Calculated properties

formula, case, theory, remark, result
pristine (100) surface of TiN, "reaction Ru(EtCp)(NC4H4) → C11H12NRu* + H* (by C-H scission, on the surface's metal atoms; Ru(EtCp)(NC4H4) = (ethylcyclopentadienyl)(pyrrolyl)ruthenium) at a full inhibitor layer of butanethiol (bound by BuSH → C4H9S* + ½ H2; 5.6 per nm²), less one molecule per cell,, 1.78 nm² supercell, gas pressure 10 Pa", transition-state theory on r2SCAN+rVV10, "not checked against measurements; from a constrained structure, not a true saddle; the reference layer relaxed to a lower form; with estimated vibrations", Arrhenius activation energy of the reaction from the adsorbed state (250 °C) 4.43 eV; log10 of the prefactor of the reaction from the adsorbed state in s⁻¹ (250 °C) 13.1; log10 of the rate constant of the reaction from the adsorbed state in s⁻¹ (250 °C) -29.6; log10 of the reaction probability per collision (250 °C) -43.2
a-HfO2 (6.7 OH/nm²), "reaction O-[C6H12BO2]* + HfCl4 → O-HfCl3* + [C6H12BO2]Cl at a full inhibitor layer of pinacolborane (bound by HBpin + H* → BC6H12O2* + H2; 3.3 per nm²), surface cell area 1.19 nm²", r2SCAN+rVV10, "not checked against measurements; a surface atom is drawn up, over an unknown barrier; includes a rearrangement of the surface; one patch of a glass that a learned potential made; other bonds change too", reaction energy (from the separated reactants to the adsorbed products) 0.07 eV; reaction energy (from the separated reactants to the separated products) 0.01 eV
H-passivated 4H-SiC(0001) with one H atom per top-layer Si, "reaction Si-H* + Ru(PhEt)(Et-chd) → Si-Ru(Et-chd)(PhEt·H)* (Ru(PhEt)(Et-chd) = (1-ethyl-1,4-cyclohexadiene)(ethylbenzene)ruthenium), 0.98 nm² supercell, gas pressure 10 Pa", transition-state theory on r2SCAN+rVV10, "this method missed its lab check on sticking probabilities; a higher saddle may lie on the way; a lower path may exist; crowded by its periodic images; on the hexagonally stacked one of this polytype's two terraces; the product can fall back, so it assumes a further step that takes 1 s; with estimated vibrations", "log10 of the net rate per site in s⁻¹, ignoring competing reactions (150 °C) -34.3; log10 of the net rate per site in s⁻¹, ignoring competing reactions (250 °C) -30.3; log10 of the net rate per site in s⁻¹, ignoring competing reactions (350 °C) -27.5; log10 of the net rate per site in s⁻¹, ignoring competing reactions (450 °C) -25.5"
pristine Mo(110), "reaction MoO2Cl2 → MoO2Cl* + Cl* at a full inhibitor layer of CF3C2H4SH (bound by CF3C2H4SH → C3H4SF3* + ½ H2; 5.9 per nm²), 1.54 nm² supercell, gas pressure 10 Pa", transition-state theory on optB88-vdW//r2SCAN+rVV10, "not checked against measurements; from a constrained structure, not a true saddle; its electronic state is in doubt; the inhibitors move aside, over an unknown barrier; the rate leaves out the wait in a deeper state, so may be far too fast; the top may be a constrained point on the way into the layer; with estimated vibrations", "log10 of the net rate per site in s⁻¹, ignoring competing reactions (250 °C) -30.1; log10 of the net rate per site in s⁻¹, ignoring competing reactions (400 °C) -23.5; log10 of the net rate per site in s⁻¹, ignoring competing reactions (550 °C) -19.3"
a-Al2O3 (7.2 OH/nm²), "reaction MoCl5 → MoCl4* + Cl* at a full inhibitor layer of (dimethylamino)dimethyl(3,3,3-trifluoropropyl)silane (bound by SiMe2(C2H4CF3)(NMe2) + H* → SiC5H10F3* + C2H7N; 1.8 per nm²), 1.11 nm² supercell, gas pressure 10 Pa", transition-state theory on r2SCAN+rVV10, "not checked against measurements; a product has no bond to the surface, and might desorb; a surface atom is drawn up, over an unknown barrier; an unconfirmed saddle; one patch of a glass that a learned potential made; other bonds change too; the product can fall back, so it assumes a further step that takes 1 s; the slab has a lower form; with estimated vibrations", "log10 of the net rate per site in s⁻¹, ignoring competing reactions (250 °C) -2.7; log10 of the net rate per site in s⁻¹, ignoring competing reactions (400 °C) -3.0; log10 of the net rate per site in s⁻¹, ignoring competing reactions (550 °C) -4.8"
a-SiO2 (4.1 OH/nm²), "reaction O-H* + Cu(dmap)2 → O-Cu(dmap)* + Hdmap (Cu(dmap)2 = bis(1-dimethylamino-2-propoxo)copper) at a full inhibitor layer of (dimethylamino)trimethylsilane (bound by SiMe3(NMe2) + H* → SiC3H9* + C2H7N; 2.8 per nm²), less one molecule per cell,, 1.45 nm² supercell, gas pressure 10 Pa", transition-state theory on rev-vdW-DF2//r2SCAN+rVV10, not checked against measurements; an unconfirmed saddle; one patch of a glass that a learned potential made; the slab has a lower form; with estimated vibrations, Arrhenius activation energy of the reaction from the adsorbed state (250 °C) 1.02 eV; log10 of the rate constant of the reaction from the adsorbed state in s⁻¹ (250 °C) 2.1; log10 of the reaction probability per collision (250 °C) -8.7
pristine W(110), "reaction [C4H9O3P]H* + MoF6 → [C4H9O3P]MoF5* + HF at a full inhibitor layer of butylphosphonic acid (bound by BuPO3H2 → PC4H10O3* + ½ H2; 5.4 per nm²), less one molecule per cell,, surface cell area 1.48 nm²", r2SCAN+rVV10, not checked against measurements; a higher saddle may lie on the way; an unconfirmed saddle; the reference layer relaxed to a lower form, transition-state energy (relative to the separated reactants) -2.98 eV; activation barrier (from the adsorbed state) 0.87 eV
(0001) surface of β-Si3N4 bearing 6.0 chlorine atoms and 6.0 NH groups per square nanometer, "RuO4 adsorbed, surface cell area 1.50 nm²", r2SCAN+rVV10, not checked against measurements, molecular adsorption energy (negative if bound) -0.28 eV